Computed values

DFT (PBEsol) gives the Mn-Co compound MnCo₂ (Cmcm) (remark: without LO-TO splitting) a top optical phonon of 334 cm-1.
MACE-MPA-0 (machine-learned potential) gives GaAl₂B₂N₅ (Imm2) (remark: without LO-TO splitting) a top optical phonon of 936 cm-1.